First-principles data

[r2SCAN] amorphous In-Ga-Zn oxide (In:Ga:Zn = 4:1:1), O atom (bonded to 4 In; 3.43 Å from the defect) at an O vacancy holding one H (charge -1; as H on metal; the missing O was bonded to 3 In; nearest metals In at 1.4 Å, In at 2.2 Å, In at 2.6 Å, In at 3.6 Å and Ga at 3.8 Å) (remark: such values missed their lab check; a learned potential made the glass; metals trap two of the electrons, and in HSE06 such forms are almost never as stable as charge +1; includes a lasting rearrangement of the glass): nuclear quadrupole coupling constant C_Q of ¹⁷O = -1.24 MHz, EFG tensor asymmetry = 0.27